DFT results

chalcopyrite AgInTe₂, silver-site tantalum, x_Ta = 12.5% by hybrid DFT (HSE06) (remark: doubtful: the moment doesn't fit the electron count, so bands are partly filled on this k-mesh) => theoretical energy separation between the highest filled and lowest empty states 0.000 eV, total magnetic moment per cell 1.75 μB, highest spin moment of any atom 1.055 μB
Br₂OY₂, neutral oxygen vacancy defect in a sheet, 20-site supercell by hybrid DFT (HSE06) => theoretical energy separation between the highest filled and lowest empty states 0.129 eV
perovskite LaNO₂Zr, nitrogen-site carbon, site fraction 1/8 by DFT (LDA) => theoretical energy separation between the highest filled and lowest empty states 0.000 eV
MgVO3 [Cmcm] by r2SCAN+rVV10 => theoretical energy separation between the highest filled and lowest empty states 1.839 eV
beta-As₂Te₃, tellurium-site silicon (3-fold site), site fraction 1/21 by r2SCAN+rVV10 => theoretical energy separation between the highest filled and lowest empty states 0.043 eV
Al₄N₅Sc [I-4m2, No. 119], scandium-site erbium, site fraction 1/5 by DD-PBE0 => theoretical energy separation between the highest filled and lowest empty states 4.213 eV, total magnetic moment per cell 3 μB, highest spin moment of any atom 2.969 μB
As₂GaIn [R3, No. 146], neutral indium vacancy defect (site 2 of 2), 32-site supercell by DFT (r2SCAN) => theoretical energy separation between the highest filled and lowest empty states 0.000 eV
As₃In₆N₂P [P1, No. 1], arsenic-site germanium (site 2 of 3), site fraction 1/6 by hybrid DFT (HSE06) => theoretical energy separation between the highest filled and lowest empty states 0.000 eV